Simulation summary

## Ti2GaN in P63/mmc
r2SCAN results
volume: 12.9 Å³ per atom

## LuNi3 in P-4m2
r2SCAN results
volume: 13.5 Å³ per atom